Calculated properties

Bi<sub>6</sub>SeO<sub>12</sub> (R-3, rhombohedral), native O interstitial
functional: r2SCAN with HSE06 band edges
remark: further charges may be stable
(0/+2) thermodynamic transition level above the valence band edge: 0.76 eV
(0/+2) thermodynamic transition level below the conduction band edge: 2.27 eV
(-1/0) thermodynamic transition level above the valence band edge: 1.13 eV
(-1/0) thermodynamic transition level below the conduction band edge: 1.89 eV
(-2/-1) thermodynamic transition level above the valence band edge: 1.97 eV
(-2/-1) thermodynamic transition level below the conduction band edge: 1.05 eV

Li<sub>2</sub>PtI<sub>6</sub>O<sub>18</sub> (P3, trigonal), native O interstitial
functional: hybrid DFT (HSE06)
(0/+2) thermodynamic transition level above the valence band edge: 1.23 eV
(0/+2) thermodynamic transition level below the conduction band edge: 2.30 eV
(-2/0) thermodynamic transition level above the valence band edge: 2.42 eV
(-2/0) thermodynamic transition level below the conduction band edge: 1.11 eV

bixbyite In<sub>2</sub>O<sub>3</sub> (Ia-3, cubic), complex of a vacant In site and a Ga dopant on an In site
functional: hybrid DFT (HSE06)
remark: the host may rearrange around Ga_In–v_In(+1)
(0/+1) thermodynamic transition level above the valence band edge: 0.83 eV
(0/+1) thermodynamic transition level below the conduction band edge: 1.78 eV

CaGeO3 (P-1), N on O's site, site 2i at 0.2 0.98 0.38
functional: hybrid DFT (HSE06)
remark: further charges may be stable
(-1/0) thermodynamic transition level above the valence band edge: 2.31 eV
(-1/0) thermodynamic transition level below the conduction band edge: 2.91 eV

MgTe2O5 (Pbcn), interstitial Te
functional: r2SCAN with HSE06 band edges
remark: further charges may be stable
(-4/-2) thermodynamic transition level above the valence band edge: 2.50 eV
(-4/-2) thermodynamic transition level below the conduction band edge: 0.87 eV

BiSiTe<sub>3</sub> (R-3, rhombohedral), Br dopant on a Te site
functional: DD-RSH-CAM
remark: further charges may be stable
(-1/+1) thermodynamic transition level above the valence band edge: 1.07 eV
(-1/+1) thermodynamic transition level below the conduction band edge: 0.16 eV

Ta<sub>2</sub>BaO<sub>6</sub> (P-31m, trigonal), native Ba interstitial
functional: r2SCAN with HSE06 band edges
remark: further charges may be stable
(+1/+2) thermodynamic transition level above the valence band edge: 4.79 eV
(+1/+2) thermodynamic transition level below the conduction band edge: 1.14 eV
(0/+1) thermodynamic transition level above the valence band edge: 4.90 eV
(0/+1) thermodynamic transition level below the conduction band edge: 1.03 eV

AlN (F-43m, cubic), vacant N site
functional: hybrid DFT (HSE06)
(+2/+3) thermodynamic transition level above the valence band edge: 0.63 eV
(+2/+3) thermodynamic transition level below the conduction band edge: 3.93 eV
(+1/+2) thermodynamic transition level above the valence band edge: 0.99 eV
(+1/+2) thermodynamic transition level below the conduction band edge: 3.57 eV
(0/+1) thermodynamic transition level above the valence band edge: 4.14 eV
(0/+1) thermodynamic transition level below the conduction band edge: 0.41 eV

4H-SiC (P6<sub>3</sub>mc, hexagonal), complex of a Ti dopant on a Si site and a P dopant on a C site
functional: DFT (r2SCAN)
remark: at or just beyond a band edge in HSE06
(-1/0) thermodynamic transition level above the valence band edge: 2.68 eV

TeO<sub>2</sub> (Fdd2, orthorhombic), S dopant on an O site
functional: hybrid DFT (HSE06)
(0/+4) thermodynamic transition level above the valence band edge: 1.61 eV
(0/+4) thermodynamic transition level below the conduction band edge: 2.79 eV

GaAgS<sub>2</sub> (Pna2<sub>1</sub>, orthorhombic), N dopant on a S site, 4a site at (0.06, 0.61, 0.65)
functional: r2SCAN with HSE06 band edges
(-1/0) thermodynamic transition level above the valence band edge: 0.80 eV
(-1/0) thermodynamic transition level below the conduction band edge: 1.58 eV

TiAg<sub>2</sub>F<sub>6</sub> (P4<sub>2</sub>/mnm, tetragonal), vacant F site, Wyck. 4f, x/a = 0.25, y/b = 0.25, z/c = 0
functional: r2SCAN with HSE06 band edges
(0/+1) thermodynamic transition level above the valence band edge: 3.02 eV
(0/+1) thermodynamic transition level below the conduction band edge: 1.21 eV
(-1/0) thermodynamic transition level above the valence band edge: 3.09 eV
(-1/0) thermodynamic transition level below the conduction band edge: 1.13 eV

wurtzite-stannite CdCu<sub>2</sub>GeS<sub>4</sub>, H interstitial defect
functional: r2SCAN with HSE06 band edges
(-1/+1) thermodynamic transition level above the valence band edge: 1.14 eV
(-1/+1) thermodynamic transition level below the conduction band edge: 0.53 eV

SrMgGe (Pnma), Li on Sr's site
functional: hybrid DFT (HSE06)
(-1/0) thermodynamic transition level above the valence band edge: 0.00 eV
(-1/0) thermodynamic transition level below the conduction band edge: 0.39 eV

Cd<sub>2</sub>Mg<sub>2</sub>TeSe<sub>3</sub> (C2, monoclinic), vacant Te site
functional: hybrid DFT (HSE06)
remark: further charges may be stable
(0/+2) thermodynamic transition level above the valence band edge: 1.35 eV
(0/+2) thermodynamic transition level below the conduction band edge: 1.04 eV

zircon-type HfSiO<sub>4</sub>, complex of a P dopant on a Si site and a La dopant on a Hf site
functional: hybrid DFT (HSE06)
(0/+1) thermodynamic transition level above the valence band edge: 0.09 eV
(0/+1) thermodynamic transition level below the conduction band edge: 7.15 eV
(-2/0) thermodynamic transition level above the valence band edge: 5.93 eV
(-2/0) thermodynamic transition level below the conduction band edge: 1.31 eV

ringwoodite (Mg<sub>2</sub>SiO<sub>4</sub>), P dopant on a Si site
functional: DD-RSH-CAM
(-1/+1) thermodynamic transition level above the valence band edge: 7.81 eV
(-1/+1) thermodynamic transition level below the conduction band edge: 1.38 eV

Mg<sub>3</sub>Cs<sub>4</sub>H<sub>10</sub> (Cmce, orthorhombic), Cu interstitial defect
functional: hybrid DFT (HSE06)
remark: further charges may be stable
(+2/+3) thermodynamic transition level above the valence band edge: 0.80 eV
(+2/+3) thermodynamic transition level below the conduction band edge: 3.47 eV
(+1/+2) thermodynamic transition level above the valence band edge: 0.99 eV
(+1/+2) thermodynamic transition level below the conduction band edge: 3.28 eV
(0/+1) thermodynamic transition level above the valence band edge: 3.17 eV
(0/+1) thermodynamic transition level below the conduction band edge: 1.10 eV

alpha-Al<sub>2</sub>O<sub>3</sub>, complex of a Zr dopant on an Al site and a Hf dopant on an Al site
functional: hybrid DFT (HSE06)
(-2/-1) thermodynamic transition level above the valence band edge: 7.80 eV
(-2/-1) thermodynamic transition level below the conduction band edge: 0.31 eV

wurtzite BeO (P63mc), V on Be's site
functional: hybrid DFT (HSE06)
(+2/+3) thermodynamic transition level above the valence band edge: 0.41 eV
(+2/+3) thermodynamic transition level below the conduction band edge: 9.16 eV
(+1/+2) thermodynamic transition level above the valence band edge: 1.78 eV
(+1/+2) thermodynamic transition level below the conduction band edge: 7.79 eV
(0/+1) thermodynamic transition level above the valence band edge: 5.17 eV
(0/+1) thermodynamic transition level below the conduction band edge: 4.40 eV

α-YSF (P4/nmm), interstitial S
functional: r2SCAN with HSE06 band edges
remark: further charges may be stable
(+3/+4) thermodynamic transition level above the valence band edge: 0.05 eV
(+3/+4) thermodynamic transition level below the conduction band edge: 2.23 eV
(+2/+3) thermodynamic transition level above the valence band edge: 0.26 eV
(+2/+3) thermodynamic transition level below the conduction band edge: 2.02 eV
(+1/+2) thermodynamic transition level above the valence band edge: 0.59 eV
(+1/+2) thermodynamic transition level below the conduction band edge: 1.69 eV

InBiBa<sub>2</sub>S<sub>5</sub> (Cmc2<sub>1</sub>, orthorhombic), Eu dopant on a Bi site
functional: r2SCAN+rVV10 with HSE06 band edges
(-1/0) thermodynamic transition level above the valence band edge: 1.23 eV
(-1/0) thermodynamic transition level below the conduction band edge: 1.04 eV

B-type Sc<sub>2</sub>O<sub>3</sub>, Mn dopant on a Sc site, 4i position, fractional coordinates 0.47, 0, 0.18
functional: hybrid DFT (HSE06)
(+1/+2) thermodynamic transition level above the valence band edge: 0.12 eV
(+1/+2) thermodynamic transition level below the conduction band edge: 5.11 eV
(0/+1) thermodynamic transition level above the valence band edge: 2.03 eV
(0/+1) thermodynamic transition level below the conduction band edge: 3.20 eV
(-1/0) thermodynamic transition level above the valence band edge: 2.95 eV
(-1/0) thermodynamic transition level below the conduction band edge: 2.28 eV

Bi<sub>2</sub>Ca<sub>2</sub>O<sub>5</sub> (P2<sub>1</sub>/c, monoclinic), vacant Bi site
functional: hybrid DFT (HSE06)
remark: By its imaginary polar vibration the perfect crystal would distort at 0 K, and these numbers are for the undistorted form
(-3/-1) thermodynamic transition level above the valence band edge: 1.03 eV
(-3/-1) thermodynamic transition level below the conduction band edge: 1.86 eV